Simulation summary

We ran r²SCAN+rVV10 on Bi1 Nb1 Sb1 Se6 in #1 and found that its crystal density is 6.38 g/cm^3, its decomposition energy ΔE_d (compound minus competing phases) is 50 meV/atom, its atomisation energy per atom is 3.66 eV per atom and its electronic density of states at the Fermi level N(E_F) is 0.18 per eV per atom. We ran r2SCAN on As1 Bi1 Mn2 in #62 and found that its mean atomic volume is 20.9 Å^3/atom. When the F12 In1 Mo3(10-14) surface in #148 is calculated with r2SCAN, the specific surface energy is 0.80 J/m². We ran DD-r²SCANH on magnesium aluminate spinel in #227 and found that its calculated energy gap is 9.29 eV. We ran r2SCAN on Co2 Mn1 W1 in #63 and found that its crystal density is 11.59 g/cm^3, its decomposition energy ΔE_d (compound minus competing phases) is 71 meV/atom, its atomisation energy per atom is 5.20 eV per atom and its electronic density of states at the Fermi level N(E_F) is 0.36 per eV per atom. We ran revTPSS on B1 Co1 Fe1 in #127 and found that its mean atomic volume is 8.6 Å^3/atom. When the (311) surface of Ba2BiInO6 in Fm-3m is calculated with r2SCAN, the specific surface energy is 1.09 J/m². We ran r²SCAN+rVV10 on the Ba5 Bi2 O2(102) surface in #123 (remark: may be polar) and found that its specific surface energy is 0.66 J/m². We ran r²SCAN+rVV10 on ordered In0.5Al0.5Bi in #122 and found that its heat of formation is -0.01 eV per atom. We ran derived from r²SCAN and from the RPA on formation and cohesion (on r²SCAN's orbitals) on Sc2GaP in Cmcm and found that its RPA–DFT formation energy discrepancy is 0.07 eV per atom. We ran r2SCAN on La1 Pd2 Ti4 in #129 and found that its mean atomic volume is 19.0 Å^3/atom. When Sc2CS in R-3m is calculated with r2SCAN, the crystal density is 3.65 g/cm^3, the decomposition energy ΔE_d (compound minus competing phases) is -62 meV/atom, the atomisation energy per atom is 6.20 eV per atom and the electronic density of states at the Fermi level N(E_F) is 0.03 per eV per atom.